YScPd (P-62m), (10-10) face, 18.3 Å film
functional: hybrid DFT (HSE06)
density of states N(E) averaged over approximately E_F ± 0.2 eV: 0.818 states/eV per atom

CaNiAl, (010)-oriented film, about 8 Å thick (on the ordered crystal's own axes), with Co for the outermost Ni
functional: DFT (PBEsol)
density of states N(E) averaged over approximately E_F ± 0.2 eV: 0.764 states/eV per atom
spin polarization near E_F: -45.76 %
maximum spin magnetic moment on a single atom: 0.809 Bohr magnetons